Zn2SSe (P3m1) (at 3 GPa) was studied in DFT-PBE, where its static ε$_{r}$ equals 9.4.
Cu$_{2}$Pt (P-3m1, no. 164) (lattice parameters set to PtNi$_{2}$ values) was studied in DFT-PBEsol, where its basal-plane ρλ equals 7.090 10⁻¹⁶ Ω m² and its (ρλ)_c equals 10.27 10⁻¹⁶ Ω m².
Within DFT-PBE, ordered Ba$_{0.5}$Sr$_{0.5}$In$_{3}$ (Fm-3m, no. 225) (lattice parameters set to BaSrPb$_{6}$ values) (remark: doubtful) is found to have a mean density of states in a window of roughly ±0.2 eV centred on E$_{F}$ of 0.652 states/eV per atom.
Pb$_{3}$SnO$_{4}$ (I4mm, no. 107) (-2.4% (001) biaxial strain) was studied in SCAN, where its harmonic average of the effective mass of holes over crystal directions equals 1.211 m0.
Within r2SCAN+rVV10, Ge$_{2}$InTaO$_{6}$ (P4/mmm, no. 123) (remark: without LO-TO splitting) is found to have a highest Γ-point phonon frequency of 832 cm⁻¹.
Within DFT (LDA), Mo$_{4}$S$_{3}$ (R-3m, no. 166) is found to have a mean density of states in a window of roughly ±0.2 eV centred on E$_{F}$ of 0.630 states/eV per atom.
zinc-blende SiGe (F-43m) (at 2 GPa) was studied in DFT (LDA), where its average volume per atom equals 20.3 Å³ per atom.
Within r2SCAN+rVV10, Ag$_{3}$Co$_{3}$Fe$_{2}$ (P4mm, no. 99) (-0.75% [001] uniaxial strain) (remark: doubtful) is found to have a spin polarisation near the Fermi level of -66.74 %.
Al$_{4}$MnDy (Pmma, no. 51) was studied in DFT-PBE, where its average volume per atom equals 17.7 Å³ per atom.
Within GLLB-SC, ordered Hf$_{0.5}$Zr$_{0.5}$S$_{2}$ (P-3m1, no. 164) ([1-100] axis strained by -2.4%, remaining dimensions unchanged) is found to have a calculated smallest direct gap of 2.348 eV.
Within Stillinger-Weber (force field), Cd2ZnS3 (P3m1) is found to have a bulk modulus B$_{0}$ of 74 GPa.
Within PET-OMat-S (machine-learned potential), VZr$_{7}$ (P-6m2, no. 187) is found to have an average volume per atom of 22.4 Å³ per atom.